{"formula": "MnO (manganese(II) oxide)", "sg": "I-4m2, No. 119", "case": "+1.5% (001) biaxial strain", "xc": "SevenNet-0 (machine-learned potential)", "remark": "doubtful: it relaxed to a cell whose proportions differ from the given one's by over 8%", "strain energy per atom [meV/atom]": 1.449, "mean in-plane normal stress in the tension-positive convention [GPa]": 1.057}